Computed values

orthorhombic Ir2 Nb3 Zr3 [No. 25], +1.12% shear strain between [100] and [001] | DFT-PBEsol | calculated band-gap energy 0.0 eV
monoclinic Pb1 Te2 Zn1 [No. 12] | DFT-HSE06 | calculated band-gap energy 0.7 eV
monoclinic Ir1 Sr2 Zn1 [No. 11] | DFT-PBEsol | calculated band-gap energy 0.0 eV
orthorhombic Cd2 O4 Si1 [No. 55] | DFT-HSE06 | calculated band-gap energy 2.6 eV